{"compound": "WSiC2", "space_group": "P3m1", "method": "PET-OMat-S (machine-learned potential)", "formation energy per atom [eV/atom]": 0.16}
{"compound": "MgCuO2", "space_group": "P4/nmm, No. 129", "method": "rev-vdW-DF2", "formation energy per atom [eV/atom]": -1.50}
{"compound": "CdZnSiTe4", "space_group": "Ama2, No. 40", "method": "PBE", "remark": "doubtful: it includes the strain energy of another functional's geometry", "formation energy per atom [eV/atom]": -0.25}
{"compound": "Sc2YAlO6", "space_group": "P-6m2, No. 187", "method": "SevenNet-l3i5+D3(BJ) (machine-learned potential)", "formation energy per atom [eV/atom]": -3.27}
{"compound": "Ga3AlN4", "space_group": "Cm, No. 8", "method": "revPBE", "formation energy per atom [eV/atom]": -0.51}
{"compound": "AgNO3", "space_group": "R3m, No. 160", "method": "PBEsol", "formation energy per atom [eV/atom]": -0.29, "expt.": "AgNO3 (Pbca): formation enthalpy = -124.39 kJ/mol, or -0.25784 eV/atom (298.15 K)"}
{"compound": "HfTaC2", "space_group": "R-3m, No. 166", "method": "revPBE", "formation energy per atom [eV/atom]": -0.88}
{"compound": "TiSeN2S", "space_group": "I-4m2", "method": "PET-MAD-S 1.6 (machine-learned potential)", "formation energy per atom [eV/atom]": -0.03}
{"compound": "ScMn6Sn6", "space_group": "P6/mmm", "system": "spins ferromagnetic", "method": "r2SCAN", "remark": "doubtful: it includes the strain energy of another functional's geometry", "formation energy per atom [eV/atom]": -0.12}
{"compound": "CdCuPb2O4", "space_group": "I4mm, No. 107", "method": "LDA", "remark": "doubtful: it includes the strain energy of another functional's geometry", "formation energy per atom [eV/atom]": -0.91}
{"compound": "HfSiCSn", "space_group": "R3m, No. 160", "method": "rev-vdW-DF2", "formation energy per atom [eV/atom]": 0.25}
{"compound": "TiNbNi2Si4", "space_group": "P2/m, No. 10", "method": "MACE-MPA-0 (machine-learned potential)", "formation energy per atom [eV/atom]": -0.47}